Simulation summary

Crystal & Symmetry & Theory & Remark & Result \\
\hline
tetragonal Ca2La4Pd5Pt & I4/mmm, No. 139 & r²SCAN+SOC & - & density of states within about 0.4 eV of the Fermi level 0.552 states/eV per atom \\
cubic NbTa2 & Fd-3m, No. 227 & r2SCAN & - & density of states within about 0.4 eV of the Fermi level 1.144 states/eV per atom; highest zone-centre vibration of the computed cell 267.6 cm⁻¹ \\
Ti3NbAl2Ru6 & C2/m & PBEsol & - & density of states within about 0.4 eV of the Fermi level 0.379 states/eV per atom; shear modulus (Hill average) 115.7 GPa; Young's modulus (Hill average) 298.2 GPa; highest zone-centre vibration of the computed cell 335.6 cm⁻¹; energy of mixing from TiNbRu2 and TiAlRu2 in the P4/mmm structure -66.64 meV/atom; Poisson's ratio (Hill average) 0.289 \\
ScPt2Pd & P4/mmm & HSEsol & - & density of states within about 0.4 eV of the Fermi level 0.549 states/eV per atom \\
K2BiF6 & P-3m1 & PBEsol & doubtful: the average over energy may be far from the value at the Fermi level itself, and can even change the other way & density of states within about 0.4 eV of the Fermi level 0.277 states/eV per atom \\
orthorhombic RuIr3 & Fmmm, No. 69 & r2SCAN & - & density of states within about 0.4 eV of the Fermi level 0.900 states/eV per atom \\
Ir2RhCo2 & Cmcm & HSE06 & doubtful: the cell isn't fully relaxed & density of states within about 0.4 eV of the Fermi level 0.591 states/eV per atom; spin polarisation near the Fermi level -19.87 %; largest spin moment on one atom 2.448 μB; energy of mixing from Rh3Co2 and Ir3Co2 in the I4/mmm structure 31.65 meV/atom \\
trigonal CNb2 & P-3m1, No. 164 & PBEsol & - & density of states within about 0.4 eV of the Fermi level 0.523 states/eV per atom; highest zone-centre vibration of the computed cell 648.9 cm⁻¹ \\